First-principles data

Na2In2Se3Te (C2) by SevenNet-l3i5 (machine-learned potential) => Γ-point frequency of the computational cell's topmost phonon branch 193.9 cm-1
SnSi2C (R3m, #160) by SevenNet-l3i5 (machine-learned potential) => Γ-point frequency of the computational cell's topmost phonon branch 778.6 cm-1
1T-calcium iodide by PET-MAD-S 1.6+D3(BJ) (machine-learned potential) => Γ-point frequency of the computational cell's topmost phonon branch 206.8 cm-1
Co4Rh (I4/m, #87) by PET-OMat-S (machine-learned potential) => Γ-point frequency of the computational cell's topmost phonon branch 231.8 cm-1
Cd8S7O (P3m1, #156) by DFT (PBEsol) => Γ-point frequency of the computational cell's topmost phonon branch 390.5 cm-1, mixing enthalpy with respect to P63mc CdS and P63mc CdO 19.73 meV atom⁻¹
rock-salt CdS (Fm-3m) by MACE-MPA-0 (machine-learned potential) => Γ-point frequency of the computational cell's topmost phonon branch 245.7 cm-1
Y2ZnGa (Immm, #71) by SevenNet-l3i5 (machine-learned potential) => Γ-point frequency of the computational cell's topmost phonon branch 155.5 cm-1
Co4CuAgAl4 (Pm, #6) by r2SCAN meta-GGA (remark: doubtful) => Γ-point frequency of the computational cell's topmost phonon branch 422.2 cm-1, mixing enthalpy with respect to R3m Co2AgAl2 and R3m Co2CuAl2 6.706 meV atom⁻¹
Rb2TeSOF4 (Cm, #8) by SevenNet-0 (machine-learned potential) => Γ-point frequency of the computational cell's topmost phonon branch 805.5 cm-1
Nb2CoIr3 (C2/m, #12) by r2SCAN meta-GGA (remark: doubtful) => Γ-point frequency of the computational cell's topmost phonon branch 345.0 cm-1
ordered Mg0.5Hg0.5Te (Amm2, #38) by HSE06 hybrid DFT => Γ-point frequency of the computational cell's topmost phonon branch 261.9 cm-1
HgIn2Te4 (P-42m, #111) by PET-OMAD-S (machine-learned potential) => Γ-point frequency of the computational cell's topmost phonon branch 173.8 cm-1
CuAuC8N6 (Cm, #8) by PET-OMAD-S+D3(BJ) (machine-learned potential) (remark: doubtful: it relaxed to a cell whose proportions differ from the given one's by over 8%) => Γ-point frequency of the computational cell's topmost phonon branch 2283 cm-1, mixing enthalpy with respect to Ima2 CuC4N3 and Ima2 AuC4N3 35.87 meV atom⁻¹
B4SbAs3 (P-43m, #215) by DFT (PBEsol) => Γ-point frequency of the computational cell's topmost phonon branch 737.9 cm-1, mixing enthalpy with respect to F-43m BAs and F-43m BSb 50.19 meV atom⁻¹
Sc3TlIn2Te6 (C2/m, #12) by r2SCAN meta-GGA => Γ-point frequency of the computational cell's topmost phonon branch 235.0 cm-1, mixing enthalpy with respect to R-3m ScInTe2 and R-3m ScTlTe2 0.758 meV atom⁻¹
ordered CaHf0.5Zr0.5O3 (C2/m, #12) by vdW-DF3-opt1 => Γ-point frequency of the computational cell's topmost phonon branch 725.4 cm-1
In2GaAlN2P2 (Amm2) by r2SCAN meta-GGA => Γ-point frequency of the computational cell's topmost phonon branch 508.3 cm-1, mixing enthalpy with respect to Amm2 Ga3AlN2P2 and Amm2 In3AlN2P2 -0.977 meV atom⁻¹
Ba2SrIn2P4 (C2/m) by PBE0 => Γ-point frequency of the computational cell's topmost phonon branch 318.9 cm-1
ordered TiPtS3.5Te0.5 (Cm, #8) by r2SCAN meta-GGA => Γ-point frequency of the computational cell's topmost phonon branch 411.3 cm-1
AcCuF6 (C2/m, #12), at 2.5 GPa by DFT (PBEsol) => Γ-point frequency of the computational cell's topmost phonon branch 567.8 cm-1, maximum local spin moment 1.100 Bohr magnetons
La3AlO (Pm-3m) by r2SCAN meta-GGA => Γ-point frequency of the computational cell's topmost phonon branch 352.1 cm-1, ν (Hill average) 0.258, longitudinal wave velocity of the polycrystalline aggregate 4.583 km/s, polycrystalline transverse sound velocity 2.616 km/s, θ_D from elastic constants 294.1 K
SnCl2 (P21/m) by DFT (PBEsol) => Γ-point frequency of the computational cell's topmost phonon branch 213.3 cm-1
Tl2H2TeSe (P-1) by HSE06+D3 (remark: doubtful: the cell may not be fully relaxed) => Γ-point frequency of the computational cell's topmost phonon branch 4328 cm-1
Ag2GaO4 (I41/a) by MACE-MPA-0 (machine-learned potential) => Γ-point frequency of the computational cell's topmost phonon branch 537.5 cm-1